Computed values

We ran PBE on GaAlSb2 [Pmc2_1] (sheared by +1.8% between the [100] and [010] axes) and found that its lowest optical-branch frequency at the BZ center (negative for an imaginary mode) is 41.85 cm-1.
We ran PBEsol on Mg5ZnO6 [Cmmm] (-0.5% biaxial strain in the (001) plane) and found that its lowest optical-branch frequency at the BZ center (negative for an imaginary mode) is 168.1 cm-1, its ε∞ (isotropic average) is 3.491 and its n_avg (long-wavelength limit, mean over directions) is 1.868.
We ran PET-OMat-S (machine-learned potential) on PbGe15 [P3m1] and found that its lowest optical-branch frequency at the BZ center (negative for an imaginary mode) is 23.73 cm-1.
When B5NP2As2 [R3m] is calculated with PET-MAD-S 1.6 (machine-learned potential), the lowest optical-branch frequency at the BZ center (negative for an imaginary mode) is 117.6 cm-1.